Computed values

At the r2SCAN meta-GGA level, D019 Mn3Ga (remark: metallic, and in good metals electrons carry most of the heat) shows a bulk/shear modulus ratio of 1.39, a compressional wave velocity of 5.00 km/s, a transverse elastic wave velocity v_t of 3.03 km/s, an average sound speed v_avg of 3.35 km/s, a Debye temperature of 409 K and a κ_L,min of 1.0 W/mK.

At the r2SCAN meta-GGA level, Am6ZrO12 [#148] shows a distance between the nearest zirconium and oxygen atoms of 2.12 Å and a distance between the nearest americium and oxygen atoms of 2.24 Å.

According to r2SCAN+rVV10, Na2SbBr5 [#5] has a formation enthalpy of -1.18 eV/atom.

At the r2SCAN meta-GGA level, NaBaGaS3 [#62] shows an E_g (r2SCAN, no SOC) of 2.99 eV.

At the r2SCAN meta-GGA level, Zr10GaSb6 [#162] shows a 4d-projected local density of states at the Fermi level per eV per zirconium atom of 0.72, a 4s-projected local density of states at the Fermi level per eV per gallium atom of 0.008, a 4p-projected local density of states at the Fermi level per eV per gallium atom of 0.076, a 5s-projected local density of states at the Fermi level per eV per antimony atom of 0.008 and a 5p-projected local density of states at the Fermi level per eV per antimony atom of 0.076.

According to r2SCAN+rVV10, PdVTe5 [#63] has a distance between the nearest palladium and tellurium atoms of 2.68 Å and a distance between the nearest vanadium and tellurium atoms of 2.75 Å.

According to r2SCAN meta-GGA, Gd2Ge2O7 [Fd-3m] has a largest magnetic moment from the spin density integrated over an atomic sphere of 6.80 μB, an avg. spin splitting (VBM − 1 eV to VBM) of 0.041 eV, an average spin splitting in the lowest 1 eV of unoccupied states of 0.053 eV and a total energy of the lowest non-AM ordering minus that of the lowest AM ordering of 0.0 meV per magnetic atom.

At the r2SCAN+rVV10 level, K3AlBi2 [#72] shows a hull distance of 0.0 meV atom⁻¹, a cohesive energy of 2.39 eV/atom, a calculated density of 3.98 g cm⁻³ and an E_form (SOC) of -0.438 eV/atom.